DFT results

Calculations on Al5Mn3 (I4/mmm) with DFT (r2SCAN) yield a density of 4.42 g cm⁻³, a formation energy ΔEcp relative to the most competing phases of -10 meV per atom, a cohesion energy of 3.74 eV atom⁻¹ and a D(EF) of 0.29 per eV per atom. Calculations on CaCu5-type Cu5La (P6/mmm) with DFT (r2SCAN) yield a density of 8.13 g cm⁻³, a formation energy ΔEcp relative to the most competing phases of -13 meV per atom, a cohesion energy of 4.04 eV atom⁻¹ and a D(EF) of 0.62 per eV per atom. With r2SCAN+U, we obtain for Fe3Na3O8Ti (P2/m) a density of 4.04 g cm⁻³ and a formation energy ΔEcp relative to the most competing phases of 27 meV per atom. With r2SCAN+rVV10, we obtain for CdMg2Te3 (Cc) a density of 4.46 g cm⁻³, a formation energy ΔEcp relative to the most competing phases of 2 meV per atom and a cohesion energy of 2.94 eV atom⁻¹. Calculations on MgIrSn (Pnma) with DFT (r2SCAN) yield a density of 8.98 g cm⁻³, a formation energy ΔEcp relative to the most competing phases of -2 meV per atom, a cohesion energy of 4.44 eV atom⁻¹ and a D(EF) of 0.35 per eV per atom. Calculations on CsCl-type CdGd with DFT (r2SCAN) yield a density of 8.44 g cm⁻³, a formation energy ΔEcp relative to the most competing phases of -22 meV per atom, a cohesion energy of 2.91 eV atom⁻¹ and a D(EF) of 0.57 per eV per atom. With DFT (r2SCAN), we obtain for BaAgP (P63/mmc) a density of 5.84 g cm⁻³, a formation energy ΔEcp relative to the most competing phases of -64 meV per atom and a cohesion energy of 3.65 eV atom⁻¹. With r2SCAN+rVV10, we obtain for GeInNaSe4 (I-4) a density of 4.54 g cm⁻³, a formation energy ΔEcp relative to the most competing phases of 14 meV per atom and a cohesion energy of 3.36 eV atom⁻¹. With DFT (r2SCAN), we obtain for B4NiPr (I4/mmm) a density of 6.28 g cm⁻³, a formation energy ΔEcp relative to the most competing phases of -2 meV per atom and a D(EF) of 0.31 per eV per atom. With r2SCAN+rVV10, we obtain for B2N4Sr3 (Pm-3m) a density of 3.85 g cm⁻³, a formation energy ΔEcp relative to the most competing phases of 9 meV per atom and a cohesion energy of 5.50 eV atom⁻¹. Measurements on B2N4Sr3 (α, cubic, Im-3m) find a density of 3.8 g/cm³ (calculated from X-ray cell). Calculations on Li4O10Ti2V3 (P-1) with r2SCAN+U yield a density of 4.02 g cm⁻³ and a formation energy ΔEcp relative to the most competing phases of 31 meV per atom. Calculations on Mn5Ge (P-3m1) with DFT (r2SCAN) yield a density of 6.54 g cm⁻³, a formation energy ΔEcp relative to the most competing phases of 62 meV per atom, a cohesion energy of 3.39 eV atom⁻¹ and a D(EF) of 0.60 per eV per atom. With r2SCAN+rVV10, we obtain for HgInPTe (R3m) a density of 6.65 g cm⁻³, a formation energy ΔEcp relative to the most competing phases of 51 meV per atom and a cohesion energy of 2.57 eV atom⁻¹. Calculations on Nb5Sn (Cmmm) with DFT (r2SCAN) yield a density of 8.72 g cm⁻³, a formation energy ΔEcp relative to the most competing phases of 28 meV per atom, a cohesion energy of 6.03 eV atom⁻¹ and a D(EF) of 0.82 per eV per atom. Calculations on GeO8P2Sr (C2/c) with DFT (r2SCAN) yield a density of 3.95 g cm⁻³, a formation energy ΔEcp relative to the most competing phases of -25 meV per atom and a cohesion energy of 5.48 eV atom⁻¹. With DFT (r2SCAN), we obtain for Al2Mo (C2/c) a density of 5.51 g cm⁻³, a cohesion energy of 4.51 eV atom⁻¹ and a D(EF) of 0.524 per eV per atom. With r2SCAN+D4, we obtain for rhombohedral GST124 a density of 6.29 g cm⁻³. Measurements on it find a density of 6.467 g/cm³ (stable, layered, calculated from lattice parameters). With DFT (r2SCAN), we obtain for IrLa2 (I4/m) a density of 6.73 g cm⁻³, a cohesion energy of 5.61 eV atom⁻¹ and a D(EF) of 0.669 per eV per atom. With PBE0, we obtain for Ba15F24O4Sn (Cm) a density of 4.72 g cm⁻³ and a formation energy ΔEcp relative to the most competing phases of 80 meV per atom. With B3LYP, we obtain for Ba7NiO48Ta16 (Cm) (spin polarization neglected) a density of 6.79 g cm⁻³. Calculations on CaCoLaNbO6 (Pc) with DFT (r2SCAN) yield a density of 5.75 g cm⁻³, a formation energy ΔEcp relative to the most competing phases of 12 meV per atom and a cohesion energy of 6.36 eV atom⁻¹. Calculations on As5Ca2Ni6 (I4/mmm) with DFT (r2SCAN) yield a density of 6.62 g cm⁻³, a formation energy ΔEcp relative to the most competing phases of 30 meV per atom, a cohesion energy of 4.17 eV atom⁻¹ and a D(EF) of 0.61 per eV per atom. With DFT (r2SCAN), we obtain for In2P4SnZn (I-42m) a density of 4.62 g cm⁻³, a formation energy ΔEcp relative to the most competing phases of 8 meV per atom and a cohesion energy of 3.20 eV atom⁻¹. Calculations on K2Te2O5 (C2/c) with DFT (r2SCAN) yield a density of 4.00 g cm⁻³, a formation energy ΔEcp relative to the most competing phases of 48 meV per atom and a cohesion energy of 3.71 eV atom⁻¹. With r2SCAN+rVV10, we obtain for magnesium sulfide (F-43m) a density of 2.08 g cm⁻³ and a cohesion energy of 4.09 eV atom⁻¹. Experiment gives MgS (Fm-3m) a density of 2.68 g/cm³ (pycnometry) and a cohesive energy of 739 kJ/mol (heats of formation). Calculations on spinel zinc aluminum selenide with r2SCAN+rVV10 yield a density of 4.92 g cm⁻³, a formation energy ΔEcp relative to the most competing phases of 25 meV per atom and a cohesion energy of 3.81 eV atom⁻¹. As measured, it has a density of 4.84 g/cm³ (spinel, high-pressure phase, made at 4.5 GPa and 400 C, X-ray density). Calculations on Mn3Zn5 (Cmmm) with DFT (r2SCAN) yield a density of 7.23 g cm⁻³, a formation energy ΔEcp relative to the most competing phases of 23 meV per atom, a cohesion energy of 2.21 eV atom⁻¹ and a D(EF) of 0.40 per eV per atom. Calculations on AlFeZr (Imma) with DFT (r2SCAN) yield a density of 5.95 g cm⁻³, a formation energy ΔEcp relative to the most competing phases of 6 meV per atom, a cohesion energy of 5.05 eV atom⁻¹ and a D(EF) of 0.55 per eV per atom. With DFT (r2SCAN), we obtain for BaGeO9Si3 (Ama2) a density of 4.09 g cm⁻³, a formation energy ΔEcp relative to the most competing phases of 42 meV per atom and a cohesion energy of 6.08 eV atom⁻¹. With r2SCAN+rVV10, we obtain for C4H10N2S (P21/c) a density of 1.26 g cm⁻³, a formation energy ΔEcp relative to the most competing phases of 94 meV per atom and a cohesion energy of 4.12 eV atom⁻¹. With r2SCAN+rVV10, we obtain for Cu2K2Te4Zr (Fmm2) a density of 5.15 g cm⁻³, a formation energy ΔEcp relative to the most competing phases of 98 meV per atom and a cohesion energy of 3.67 eV atom⁻¹. Calculations on In32LaO72Sc15 (P3) with DFT (r2SCAN) yield a density of 6.24 g cm⁻³, a formation energy ΔEcp relative to the most competing phases of 50 meV per atom and a cohesion energy of 5.35 eV atom⁻¹.